Computed values

## ZrTiSnS$_{6}$ [P3m1], under uniaxial strain of +1% in the [11$\bar{2}$0] direction
HSE06+D3(BJ) results
theoretical band gap: 1.04 eV